| Crystal | Symmetry | System | Theory | Result |
|---|---|---|---|---|
| IrPt4Ag3 | P3m1 | - | r2SCAN | DOS within ~0.2 eV of EF 0.971 states/eV per atom; spin polarization near the Fermi level -1.29 % |
| SrAgSb | P-6m2 | constrained to the BaAgSb lattice | PBEsol | DOS within ~0.2 eV of EF 0.183 states/eV per atom |
| Al2Ga2S5Se | C2 | - | SCAN | V/N 18 Å³ per atom |
| ordered In0.5Al0.5Sb0.5As0.5 | R3m | - | r2SCAN | calculated density 4.857 g/cm³; average distance from each atom to its closest neighbor 2.634 Å; unit cell dimension a 4.334 Å; lattice constant c 42.68 Å; average distance from the Sb site to its 4 nearest neighbors 2.695 Å |